Computed values

| Formula | Symmetry | Functional | 4d orbital population per Ag atom (occupied states) | Occupied Ag 4d band center relative to the Fermi level [eV] | 3d orbital population per Zn atom (occupied states) | Occupied Zn 3d band center relative to the Fermi level [eV] |
|---|---|---|---|---|---|---|
| Sr2Ag4Zn5 | Fmmm | r2SCAN | 9.9 | -5.21 | 10 | -7.53 |